DFT results

Formula	Theory	Remark	Penetration transition-state energy vs. free atom [eV]	Energy difference between the penetration transition state and an adatom on the pristine sheet, positive if the transition state is higher [eV]
one Hf atom on free-standing monolayer 1T-HfSe2 with one Se vacancy in the upper face	HSE06+rVV10 on r2SCAN+rVV10 geometries	the same calculation in r2SCAN+rVV10 missed its lab check; may not be converged	-3.07	1.43